First-principles data

HSE06 on r²SCAN geometries run on amorphous phase of In-Ga-Zn-O with 3:2:1 cation stoichiometry, O atom (bonded to 2 In and 1 Ga; 3.39 Å from the defect) at an O vacancy (charge 0; the missing O was bonded to 1 In and 2 Ga; nearest metals Ga at 1.5 Å, In at 1.9 Å, Ga at 2.2 Å, Ga at 3.4 Å and Ga at 3.5 Å) (remark: such values missed their lab check; a learned potential made the glass) finished: quadrupole coupling C_Q of ¹⁷O = 6.24 MHz
r2SCAN run on amorphous Ga-Zn oxide (Ga:Zn = 1:2), O atom (bonded to 1 Ga and 2 Zn; 3.16 Å from the defect) at interstitial H (charge -1; as a hydroxyl; nearest metals Ga at 2.4 Å, Zn at 2.5 Å, Zn at 2.5 Å, Zn at 2.7 Å and Zn at 2.7 Å) (remark: such values missed their lab check; a learned potential made the glass; metals trap two of the electrons, and in HSE06 such forms are almost never as stable as charge +1; includes a lasting rearrangement of the glass) finished: quadrupole coupling C_Q of ¹⁷O = 4.94 MHz, field-gradient asymmetry η = 0.31
LAK on r²SCAN geometries run on amorphous phase of In-Ga-Zn-O with 10:1:1 cation stoichiometry, O atom (bonded to 3 In and 1 Ga; 3.37 Å from the defect) at an O vacancy with one H 3.6 Å away (charge -1; as H on metal; the missing O was bonded to 3 In and 1 Zn; the metals nearest to the vacant site are In at 1.7 Å, In at 2.0 Å, In at 2.3 Å, In at 3.5 Å and In at 3.9 Å) (remark: such values missed their lab check; a learned potential made the glass; it may ionize in a larger cell; metals trap two of the electrons, and in HSE06 such forms are almost never as stable as charge +1) finished: quadrupole coupling C_Q of ¹⁷O = 3.68 MHz
r²SCAN with semicore states run on amorphous phase of In-Ga-Zn-O with 2:3:1 cation stoichiometry, O atom (bonded to 1 In and 2 Ga at 1.86 to 2.08 Å), defect-free quenched configuration #6 (remark: such values missed their lab check; a learned potential made the glass) finished: quadrupole coupling C_Q of ¹⁷O = 5.43 MHz
HSE06 on r²SCAN geometries run on a-In-Zn-O (cation ratio In:Zn = 2:1), O atom (bonded to 3 In and 1 Zn; 3.42 Å from the defect) at interstitial H (charge -1; as a hydroxyl; nearest metals Zn at 2.2 Å, In at 2.3 Å, In at 2.4 Å, In at 2.6 Å and Zn at 2.7 Å) (remark: such values missed their lab check; a learned potential made the glass; it may ionize in a larger cell; metals trap two of the electrons, and in HSE06 such forms are almost never as stable as charge +1; includes a lasting rearrangement of the glass) finished: quadrupole coupling C_Q of ¹⁷O = 2.57 MHz
LAK on r²SCAN geometries run on a-In-Zn-O (cation ratio In:Zn = 1:2), O atom (bonded to 2 In and 2 Zn; 3.43 Å from the defect) at an O vacancy (charge +2; the missing O was bonded to 2 In and 1 Zn; nearest metals In at 2.1 Å, Zn at 2.2 Å, In at 2.3 Å, Zn at 2.6 Å and Zn at 3.2 Å) (remark: such values missed their lab check; a learned potential made the glass) finished: quadrupole coupling C_Q of ¹⁷O = 1.08 MHz
HSE06 on r²SCAN geometries run on a-Ga-Zn-O (cation ratio Ga:Zn = 2:1), O atom (bonded to 1 Ga and 2 Zn; 3.71 Å from the defect) at interstitial H (charge -1; as a hydroxyl; nearest metals Ga at 2.4 Å, Zn at 2.7 Å, Ga at 2.8 Å, Ga at 3.0 Å and Ga at 3.0 Å) (remark: such values missed their lab check; a learned potential made the glass; metals trap two of the electrons) finished: quadrupole coupling C_Q of ¹⁷O = 3.99 MHz
r2SCAN run on amorphous Ga-Zn oxide (Ga:Zn = 1:1), O atom (bonded to 2 Ga and 1 Zn; 2.48 Å from the defect) at interstitial H (charge -1; as H on metal; nearest metals Zn at 1.6 Å, Ga at 1.8 Å, Zn at 2.4 Å, Ga at 3.0 Å and Zn at 3.1 Å) (remark: such values missed their lab check; a learned potential made the glass; usually not the lowest form at this charge) finished: quadrupole coupling C_Q of ¹⁷O = 4.53 MHz, field-gradient asymmetry η = 0.64
HSE06 on r²SCAN geometries run on a-InGaZnO4, O atom (bonded to 2 In and 1 Ga; 3.69 Å from the defect) at an O vacancy with one H 4.2 Å away (charge -1; as H on metal; the missing O was bonded to 2 In, 1 Ga and 1 Zn; the metals nearest to the vacant site are In at 1.6 Å, In at 2.0 Å, Zn at 2.2 Å, Ga at 3.3 Å and Ga at 3.4 Å) (remark: such values missed their lab check; a learned potential made the glass; metals trap two of the electrons, and in HSE06 such forms are almost never as stable as charge +1; the sign means little, as η is near 1) finished: quadrupole coupling C_Q of ¹⁷O = -3.87 MHz
LAK on r²SCAN geometries run on amorphous In-Ga oxide (In:Ga = 1:2), O atom (bonded to 2 In and 1 Ga at 1.81 to 2.20 Å), defect-free, quenched sample 6 (remark: such values missed their lab check; a learned potential made the glass) finished: quadrupole coupling C_Q of ¹⁷O = 5.16 MHz
r2SCAN run on amorphous phase of In-Ga-Zn-O with 1:3:6 cation stoichiometry, O atom (bonded to 1 Ga and 2 Zn; 3.65 Å from the defect) at an O vacancy holding one H (charge -1; as H on metal; the missing O was bonded to 1 Ga and 3 Zn; nearest metals Zn at 1.5 Å, Ga at 1.7 Å, Zn at 2.0 Å, Zn at 2.3 Å and Ga at 3.5 Å) (remark: such values missed their lab check; a learned potential made the glass; metals trap two of the electrons, and in HSE06 such forms are almost never as stable as charge +1) finished: quadrupole coupling C_Q of ¹⁷O = 4.26 MHz, field-gradient asymmetry η = 0.81
r2SCAN run on amorphous phase of In-Ga-Zn-O with 1:4:1 cation stoichiometry, O atom (bonded to 2 Ga and 1 Zn; 2.96 Å from the defect) at an O vacancy holding one H (charge -1; as H on metal; the missing O was bonded to 2 Ga and 1 Zn; nearest metals Zn at 1.6 Å, Ga at 1.7 Å, Ga at 1.9 Å, Ga at 3.2 Å and Ga at 3.2 Å) (remark: such values missed their lab check; a learned potential made the glass; metals trap two of the electrons, and in HSE06 such forms are almost never as stable as charge +1) finished: quadrupole coupling C_Q of ¹⁷O = 4.92 MHz, field-gradient asymmetry η = 0.31
LAK on r²SCAN geometries run on amorphous In-Ga oxide (In:Ga = 2:1), O atom (bonded to 1 In and 2 Ga; to 2 In and 2 Ga without the defect; 3.68 Å from the defect) at an O vacancy holding two H (charge +2; as one H on metal and a hydroxyl; the missing O was bonded to 1 In and 2 Ga; nearest metals Ga at 1.8 Å, Ga at 2.0 Å, In at 2.6 Å, In at 3.3 Å and In at 3.3 Å) (remark: such values missed their lab check; a learned potential made the glass; includes a lasting rearrangement of the glass) finished: quadrupole coupling C_Q of ¹⁷O = -3.20 MHz
r2SCAN run on a-In-Ga-O (cation ratio In:Ga = 1:1), O atom (bonded to 2 In and 2 Ga; 2.65 Å from the defect) at an O vacancy with one H 4.3 Å away (charge -1; as H on metal; the missing O was bonded to 1 In and 2 Ga; the metals nearest to the vacant site are Ga at 1.6 Å, Ga at 1.7 Å, In at 1.8 Å, Ga at 2.7 Å and Ga at 4.2 Å) (remark: such values missed their lab check; a learned potential made the glass; metals trap two of the electrons, and in HSE06 such forms are almost never as stable as charge +1) finished: quadrupole coupling C_Q of ¹⁷O = 2.37 MHz, field-gradient asymmetry η = 0.64
LAK on r²SCAN geometries run on amorphous Ga-Zn oxide (Ga:Zn = 1:5), O atom (bonded to 1 Ga and 3 Zn at 1.84 to 2.11 Å), defect-free, quenched sample 3 (remark: such values missed their lab check; a learned potential made the glass) finished: quadrupole coupling C_Q of ¹⁷O = 2.17 MHz
LAK on r²SCAN geometries run on a-Ga-Zn-O (cation ratio Ga:Zn = 5:1), O atom (bonded to 3 Ga at 1.85 to 1.95 Å) (the lower in coupling of 2 such), defect-free quenched configuration #8 (remark: such values missed their lab check; a learned potential made the glass) finished: quadrupole coupling C_Q of ¹⁷O = 4.92 MHz